Computed values

Q: What does DFT-r2SCAN give for a Ga atom (bonded to 4 O; 3.40 Å from the defect) at an O vacancy with one H 2.9 Å away (charge -1; as H on metal; the missing O was bonded to 3 Ga; the metals nearest to the vacant site are Ga at 1.6 Å, Ga at 1.6 Å, Ga at 2.1 Å, Ga at 3.4 Å and Ga at 3.4 Å) in amorphous Ga-Zn oxide (Ga:Zn = 5:1) (remark: such values missed their lab check; a learned potential made the glass; metals trap two of the electrons)?
A: The ⁷¹Ga quadrupolar coupling constant C_Q is 15.4 MHz and the electric-field-gradient (EFG) asymmetry η is 0.65.

Q: What does B3LYP-D4/C-PCM give for the second transition state in the aqueous cleavage of the Si-N bond of Si(CH3)2(NH2)-NHSiH3 (a cluster model of SiCN) by water (3 further explicit waters, in pure water, associative path; at this point: Si-N breaks and 2 H transfers)?
A: The Si–N distance to the leaving group is 1.975 Å and the imaginary frequency magnitude is 1034 1/cm.